Calculated properties

At the MACE-MPA-0 (machine-learned potential) level, HfEuO$_{2}$Cl$_{2}$ (P4mm) shows a formation energy of -2.78 eV per atom.

According to r²SCAN, PbHgTe2 (R-3m) has a formation energy of -0.24 eV per atom.

At the GGA-PBE level, Ti$_{3}$SiSe$_{8}$ (C2/m) (remark: doubtful: it includes the strain energy of another functional's geometry) shows a formation energy of -0.73 eV per atom.

At the GGA-PBE level, ordered IrGe$_{0.25}$Si$_{0.75}$ (Pm) (remark: doubtful: it includes the strain energy of another functional's geometry) shows a formation energy of -0.57 eV per atom.

According to MACE-MPA-0 (machine-learned potential), ZrHfZn$_{2}$O$_{6}$ (P4/mmm) has a formation energy of -2.10 eV per atom.

At the GGA-PBE level, GeHf$_{3}$C$_{3}$Sn (P3m1) shows a formation energy of 0.09 eV per atom.

According to PBE+U, RbNa2CrO3 (Pnma) has a formation energy of -1.74 eV per atom.

At the r2SCAN+rVV10 level, AlMn (P4/mmm) (remark: not the ground state; doubtful: it relaxed to a cell whose proportions differ from the given one's by over 8%) shows a formation energy of -0.16 eV per atom. In experiments on AlMn (phase not stated), the formation enthalpy is -43.4 kJ/mol, or -0.225 eV/atom.

At the PBE+D3(BJ) level, hafnium ditelluride (P$\bar{3}$m1) shows a formation energy of -0.82 eV per atom.

According to GGA-PBEsol, NbLiS$_{3}$ (P4mm) has a formation energy of -0.85 eV per atom.

According to MACE-MPA-0 (machine-learned potential), Li4Fe4As3Bi (P4mm) has a formation energy of -0.32 eV per atom.

At the SCAN level, ordered CdS$_{0.25}$Se$_{0.75}$ (P4/mmm) (remark: doubtful: it includes the strain energy of another functional's geometry) shows a formation energy of -0.60 eV per atom.

At the RPBE level, STO (R3m) (remark: doubtful: it includes the strain energy of another functional's geometry) shows a formation energy of -2.95 eV per atom. Experiment gives SrTiO3 (cubic, Pm-3m) a formation enthalpy of -1684 kJ/mol.

At the GGA-PBE level, Ga$_{3}$PAsBi (Imm2) (remark: doubtful: it includes the strain energy of another functional's geometry) shows a formation energy of -0.17 eV per atom.

According to PET-OMat-S (machine-learned potential), ordered In$_{0.5}$Ga$_{0.5}$N (R$\bar{3}$m) has a formation energy of 0.16 eV per atom.

At the GGA-PBEsol level, BaTiO3 (Amm2) shows a formation energy of -3.19 eV per atom. Experimentally, BaTiO3 (P4mm) has a formation enthalpy of -3.448 eV/atom (298 K).

At the PBE+D3(BJ) level, silica (C2) shows a formation energy of -2.69 eV per atom. When SiO2 (phase not stated) is measured, the formation enthalpy is -217.7 kcal/mol (298 K, crystalline).

At the DFT-LDA level, Cu$_{6}$SeS$_{5}$ (Cm) (remark: doubtful: it includes the strain energy of another functional's geometry) shows a formation energy of -0.27 eV per atom.

At the MACE-MPA-0 (machine-learned potential) level, NbHf$_{4}$C$_{5}$ (I4/mmm) shows a formation energy of -0.94 eV per atom.

According to GGA-PBEsol, Ga$_{3}$Ti$_{2}$ (P4/m) has a formation energy of -0.52 eV per atom.

At the GGA-PBEsol level, Co$_{6}$FeMn (P4/mmm) (remark: doubtful: it includes the strain energy of another functional's geometry) shows a formation energy of 0.09 eV per atom.

According to GGA-PBE, Mg$_{2}$SO (P4/mmm) (remark: doubtful: it includes the strain energy of another functional's geometry) has a formation energy of -1.71 eV per atom.

At the PET-MAD-S 1.6 (machine-learned potential) level, Ga$_{5}$P$_{2}$As$_{2}$Sb (Imm2) shows a formation energy of -0.40 eV per atom.

At the GGA-PBE level, GaAgB$_{4}$C$_{4}$ (P2/m) shows a formation energy of 0.19 eV per atom.

According to revTPSS, Ca2HfZrO6 (I4/m) (remark: doubtful: it includes the strain energy of another functional's geometry) has a formation energy of -3.33 eV per atom.

At the SevenNet-0 (machine-learned potential) level, Nb$_{4}$CN$_{3}$ (P$\bar{3}$m1) shows a formation energy of -0.82 eV per atom.

According to MACE-MPA-0+D3(BJ) (machine-learned potential), ZnCdMg$_{2}$O$_{4}$ (P3m1) (P3m1-type order, 30% pairs of dissimilar atoms) has a formation energy of -2.08 eV per atom.

At the SevenNet-0 (machine-learned potential) level, pyrochlore Sb$_{2}$Pb$_{2}$O$_{7}$ shows a formation energy of -1.35 eV per atom.

According to GGA-PBEsol, Ag$_{2}$BaSe$_{2}$ (I4/mmm) (remark: doubtful: it includes the strain energy of another functional's geometry) has a formation energy of -0.84 eV per atom.

According to SevenNet-0 (machine-learned potential), TiZrMg$_{2}$O$_{6}$ (P4mm) has a formation energy of -2.76 eV per atom.

At the BLYP level, NiCo$_{3}$Si$_{8}$ (Cmmm) (remark: doubtful: it includes the strain energy of another functional's geometry) shows a formation energy of -0.14 eV per atom.

According to MACE-MPA-0 (machine-learned potential), jacutingaite (HgPt$_{2}$Se$_{3}$) has a formation energy of -0.35 eV per atom.